DFT results

amorphous InGaZnO4, Zn atom (neighbours O at 1.91, 1.99, 2.04 and 2.13 Å; nearest metal Ga at 2.91 Å; 2.12 Å from the defect) at an O vacancy (charge +2; the missing O was bonded to 2 In and 2 Zn; nearest metals Zn at 2.1 Å, In at 2.3 Å, In at 2.4 Å, Zn at 2.6 Å and Ga at 3.2 Å); DFT (r2SCAN) (remark: not checked against measurements; a learned potential made the glass; without the cell's charged background, about 0.2 eV higher per unit of positive charge; with the core hole its sign may differ); Zn 1s binding energy shift in the initial-state approximation, relative to the Zn mean in the pristine film 0.52 eV; defect-induced initial-state shift in the Zn 1s binding energy of the same atom 0.81 eV